Simulation summary

crystal & method & remark & decadic logarithm of the fraction of reactive collisions in the infinite-pressure limit at 100 °C & decadic logarithm of the fraction of reactive collisions in the infinite-pressure limit at 200 °C & decadic logarithm of the fraction of reactive collisions in the infinite-pressure limit at 300 °C & decadic logarithm of the fraction of reactive collisions in the infinite-pressure limit at 400 °C \\
\hline
gas-phase ligand-exchange reaction MoBr4 + SiH3N(CH3)2 → Mo(N(CH3)2)Br3 + SiH3Br & transition-state theory with Eckart tunneling on ωB97M-V//ωB97X-D3(BJ) & not checked against measurements; a lower saddle may exist; overstated, as the saddle lies below the reactants & -6.4 & -6.4 & -6.3 & -6.2 \\
vapor-phase conversion of SnH(CH3)3 and AlH3 into SnH2(CH3)2 and AlH2(CH3) by exchange of ligands & transition-state theory with Eckart tunneling on ωB97M-V//ωB97X-D3(BJ) & not checked against measurements & -8.7 & -7.8 & -7.2 & -6.8 \\